Calculated properties

1. Ruddlesden-Popper Sr2TiO4 with 1 La for Sr and 1 Na for Sr in 4 formula units, lowest arrangement found, stress-free, space group Cm, the ideal Ruddlesden-Popper cell's axes a ≤ b, single domain at 0 K and fixed strain: PBEsol (remark: the same calculation in r2SCAN+rVV10 missed its lab check; the cell is polar, so this may be a frozen ferroelectric's response) effective k value along a over ±1 MV/cm 68.7, ΔP_a at E = 1 MV/cm 6.00 μC cm⁻², stored energy density at 1 MV/cm along a 2.97 J/cm³